First-principles data

crystal	symmetry	method	result	observed
ScPt2Si	Cmcm	r²SCAN+rVV10	ρ 12.22 g/cm3; energy above the convex hull of competing phases -4 meV per atom; atomisation energy per atom 6.53 eV/atom; electronic DOS g(EF) 0.24 per eV per atom	-
Ca4In2N	Cmmm	r2SCAN	ρ 3.86 g/cm3; energy above the convex hull of competing phases -33 meV per atom; atomisation energy per atom 3.35 eV/atom; electronic DOS g(EF) 0.30 per eV per atom	Ca4In2N (tetragonal): density = 3.82 g/cm³ (X-ray density from lattice parameters)
CaB2C4	Amm2	r2SCAN	ρ 2.30 g/cm3; energy above the convex hull of competing phases -13 meV per atom; atomisation energy per atom 6.74 eV/atom	-
Pd2CuH3	Imm2	r2SCAN	ρ 8.77 g/cm3; atomisation energy per atom 3.21 eV/atom; electronic DOS g(EF) 0.24 per eV per atom	-
LuInF6	Fm-3m	r2SCAN	ρ 4.52 g/cm3; energy above the convex hull of competing phases 41 meV per atom; atomisation energy per atom 5.06 eV/atom	-
NaSbO2	C2/c	r2SCAN	ρ 4.75 g/cm3; energy above the convex hull of competing phases 13 meV per atom; atomisation energy per atom 3.94 eV/atom	-
NaPdIn4	Pmma	r2SCAN	ρ 6.98 g/cm3; energy above the convex hull of competing phases 20 meV per atom; atomisation energy per atom 2.81 eV/atom; electronic DOS g(EF) 0.20 per eV per atom	-
Li3VS4	I-42m	r2SCAN	ρ 2.02 g/cm3; energy above the convex hull of competing phases 17 meV per atom; atomisation energy per atom 3.90 eV/atom	-
chalcostibite CuSbS2	Pnma	r2SCAN	ρ 4.93 g/cm3; atomisation energy per atom 3.41 eV/atom	density = 4.95 g/cm³ (chalcostibite)
Cs2HgS2	I4/mmm	r²SCAN+rVV10	ρ 4.21 g/cm3; energy above the convex hull of competing phases 30 meV per atom; atomisation energy per atom 2.71 eV/atom	-
BaSnP2S6	Pc	r²SCAN+rVV10	ρ 3.43 g/cm3; atomisation energy per atom 4.03 eV/atom	-
K3Pd4Ag6Au5	P6/mmm	r2SCAN	ρ 9.65 g/cm3; energy above the convex hull of competing phases 82 meV per atom; atomisation energy per atom 3.09 eV/atom; electronic DOS g(EF) 0.22 per eV per atom	-
KSbTeO6	P312	r2SCAN	ρ 4.47 g/cm3; energy above the convex hull of competing phases -77 meV per atom; atomisation energy per atom 4.02 eV/atom	-
MoSn5Se2	P-3m1	r²SCAN+rVV10	ρ 7.03 g/cm3; energy above the convex hull of competing phases 82 meV per atom; atomisation energy per atom 3.79 eV/atom; electronic DOS g(EF) 0.34 per eV per atom	-
Hf3CTe	Cmcm	r2SCAN	ρ 12.38 g/cm3; energy above the convex hull of competing phases 51 meV per atom; atomisation energy per atom 6.56 eV/atom; electronic DOS g(EF) 0.26 per eV per atom	-
GeNF	Pca2_1	r²SCAN+D4	ρ 4.66 g/cm3; energy above the convex hull of competing phases -12 meV per atom	-
Li2ZnIn2	I41/amd	r2SCAN	ρ 5.11 g/cm3; energy above the convex hull of competing phases 51 meV per atom; atomisation energy per atom 2.15 eV/atom; electronic DOS g(EF) 0.31 per eV per atom	-
K3NpO4(OH)2	Pccn	r2SCAN	ρ 4.18 g/cm3; energy above the convex hull of competing phases -9 meV per atom; atomisation energy per atom 4.50 eV/atom	-
Na3ScAl2F12	C2	r2SCAN	ρ 2.59 g/cm3; energy above the convex hull of competing phases 53 meV per atom; atomisation energy per atom 5.03 eV/atom	-
LiAgBr2	P-4m2	r2SCAN	ρ 4.13 g/cm3; energy above the convex hull of competing phases 18 meV per atom; atomisation energy per atom 2.86 eV/atom	-
La3Sc	Pm-3m	r²SCAN+rVV10	ρ 5.81 g/cm3; energy above the convex hull of competing phases 46 meV per atom; atomisation energy per atom 4.18 eV/atom; electronic DOS g(EF) 1.13 per eV per atom	-
Hg2(OH)Cl	Cm	r2SCAN	ρ 7.15 g/cm3; energy above the convex hull of competing phases 23 meV per atom; atomisation energy per atom 2.15 eV/atom	-
RbYS2	R-3m	r²SCAN+rVV10	ρ 3.67 g/cm3; energy above the convex hull of competing phases -205 meV per atom; atomisation energy per atom 5.01 eV/atom	-
TaO	Fm-3m	r2SCAN	ρ 14.70 g/cm3; atomisation energy per atom 6.36 eV/atom; electronic DOS g(EF) 0.613 per eV per atom	-